Formula; System; Theory; Remark; Result
hydroxylated anatase TiO2(001), with 4.7 terminal OH per nm²; reaction O-H* + HfCl4 → O-HfCl3* + HCl (first ligand exchange), 1.28 nm² cell; r2SCAN+rVV10; -; Hf-O bond length of the newly formed bond in the product 1.95 Å
native oxide of Co metal (wurtzite CoO(0001) model, 5.7 bridging OH groups per nm²); reaction O-H* + Hf(NEtMe)4 → O-Hf(NEtMe)3* + HNEtMe (Hf(NEtMe)4 = tetrakis(ethylmethylamido)hafnium), simulation cell cross-section 1.40 nm²; r2SCAN+rVV10; -; length of the new Hf-O bond in the product 1.93 Å
a-HfO2 slab with 6.7 surface OH per nm²; reaction HfI4 → HfI3* + I*, simulation cell cross-section 1.19 nm²; r2SCAN+rVV10; one patch of a glass that a learned potential made; "length of the new Hf-O bond in the product 2.01 Å; length of the new I-Hf bond in the product 3.01 Å"
hydroxylated (0001) face of hexagonal wurtzite ZnO with OH in bridging positions at 5.6 groups per nm²; reaction O-H* + HfCl4 → O-HfCl3* + HCl, simulation cell cross-section 1.08 nm²; r2SCAN+rVV10; "other bonds change too; the polar slab has an unscreened field"; length of the new Hf-O bond in the product 1.84 Å
hydroxylated m-ZrO2(-111) with 4.5 bridging OH groups per nm²; reaction O-H* + HfCl4 → O-HfCl3* + HCl (first ligand exchange), periodic surface cell, 1.33 nm²; r2SCAN+rVV10; -; Hf-O bond length of the newly formed bond in the product 2.00 Å
a-Al2O3 slab with 7.2 surface OH per nm²; reaction O-H* + HfCl4 → O-HfCl3* + HCl, simulation cell cross-section 1.11 nm²; r2SCAN+rVV10; "one patch of a glass that a learned potential made; other bonds change too; the slab has a lower form"; length of the new Hf-O bond in the product 2.03 Å
OH-terminated a-WO3 (4.1 OH/nm²) as a model for tungsten native oxide; reaction O-H* + Hf(NEtMe)4 → O-Hf(NEtMe)3* + HNEtMe (Hf(NEtMe)4 = tetrakis(ethylmethylamido)hafnium), simulation cell cross-section 1.46 nm²; r2SCAN+rVV10; one patch of a glass that a learned potential made; length of the new Hf-O bond in the product 2.07 Å
α-cristobalite SiO2(101) with 4.9 Q3 silanols (single Si-OH) per nm²; "reaction In-O-H* + Hf(NMe2)4 → In-O-Hf(NMe2)3* + HNMe2 (next cycle's ligand exchange; following O-H* + InMe3 → O-InMe2* + CH4 and then O-InMe2* + H2O → O-InMe(OH)* + CH4 and then O-InMe(OH)* + H2O → O-In(OH)2* + CH4; the grafted In is bonded to one O and one OH of the surface), periodic surface cell, 1.63 nm²"; r2SCAN+rVV10; -; Hf-O bond length of the newly formed bond in the product 1.90 Å
β-Si3N4(0001) with 6.0 OH/nm² and 6.0 NH/nm²; reaction O-H* + HfI4 → O-HfI3* + HI, simulation cell cross-section 1.50 nm²; r2SCAN+rVV10; the slab has a lower form; length of the new Hf-O bond in the product 1.89 Å
a-MoO3 surface (4.1 OH nm⁻²) representing the native oxide of molybdenum; reaction O-H* + Hf(OiPr)4 → O-Hf(OiPr)3* + iPrOH (Hf(OiPr)4 = tetraisopropoxohafnium), simulation cell cross-section 1.46 nm²; r2SCAN+rVV10; one patch of a glass that a learned potential made; length of the new Hf-O bond in the product 2.04 Å
a-Ta2O5 slab with 4.7 surface OH per nm²; reaction HfCl4 → HfCl3* + Cl*, simulation cell cross-section 1.27 nm²; r2SCAN+rVV10; "one patch of a glass that a learned potential made; the slab has a lower form"; "length of the new Hf-O bond in the product 2.20 Å; length of the new Cl-Ta bond in the product 2.58 Å"
native copper oxide modeled as Cu2O(100) with 5.6 bridging OH nm⁻²; reaction O-H* + HfCpCl3 → O-HfCl3* + CpH (HfCpCl3 = trichloro(cyclopentadienyl)hafnium), simulation cell cross-section 1.43 nm²; r2SCAN+rVV10; -; length of the new Hf-O bond in the product 1.90 Å